Calculated properties

We ran GGA-PBEsol on 4H-silicon carbide (+1% (112̄0) biaxial strain) and found that its lowest optical phonon at the zone centre (negative if imaginary) is 187.5 cm⁻¹ and its mean electronic relative permittivity is 7.259. In experiments on unstrained SiC (4H, P63mc), the electronic permittivity is 6.78 (along c).

We ran revPBE on ordered Sn₀.₅Ge₀.₅Se (space group Cm) and found that its computed band gap is 0.5 eV.

When VNbSe₄ (space group P6̄m2) (-1.6% (0001) biaxial strain) is calculated with LDA, the net moment is 0.1 μB/atom.

When GaB₂N₃ (space group R32) is calculated with HSE06@PBE, the computed band gap is 2.0 eV.

When MoNi₂Cu (space group P6̄m2) is calculated with PET-OMat-S (machine-learned potential), the bulk modulus is 181 GPa.

We ran LDA (VWN) on an atomically thin sheet of TaSnTe₄ and found that its density of states within about 0.2 eV of the Fermi level is 0.338 states/eV per atom.

When B20 cobalt monosilicide (space group P2₁3) is calculated with GGA-PBEsol, the volume is 11 Å³/atom.

When Na2LiNbO4 (space group P-6m2) is calculated with GGA-PBE (remark: doubtful), the density of states within about 0.2 eV of the Fermi level is 0.462 states/eV per atom.

When ordered Ta₀.₅Nb₀.₅P (space group Pmm2) (-2% (001) biaxial strain) is calculated with LDA (remark: doubtful), the density of states within about 0.2 eV of the Fermi level is 0.120 states/eV per atom.

When TaN (tantalum nitride) (space group I4₁md) is calculated with r²SCAN, the computed band gap is 0.7 eV. When TaN (ε, hexagonal B35) is measured, the band gap is 0 eV (a metal, no gap).

When In2PI (space group P3m1) is calculated with PBE+D3(BJ), the volume is 29 Å³/atom.

We ran GGA-PBE on Rb₃NbO₈ (space group I4̄2m) and found that its lowest optical phonon at the zone centre (negative if imaginary) is 32.40 cm⁻¹, its mean electronic relative permittivity is 2.691, its long-wavelength refractive index (mean over directions) is 1.640 and its birefringence (extraordinary less ordinary index) is -0.013.